DFT results

Q: What does rVV10 give for Hf2ZrVSe8 [P-3m1, no. 164]?
A: The unit-cell edge length a is 3.739 Å, the lattice parameter c is 24.40 Å, the D_calc is 6.357 g cm⁻³ and the mean nearest-neighbour (NN) spacing is 2.671 Å.

Q: What does MACE-MPA-0 (machine-learned potential) give for BaSrHf2O6 [Amm2, no. 38]?
A: The ΔEf is -3.4 eV atom⁻¹.

Task: estimate the r²SCAN result for WP [Fm-3m, no. 225] (2.5 GPa) (remark: doubtful: it includes the strain energy of another functional's geometry).
Answer: ΔH relative to the WC structure type 857.5 meV/atom

Q: What does PBE give for HgPbO3 [Cmcm, no. 63]?
A: The theoretical band-gap energy is 0.0 eV.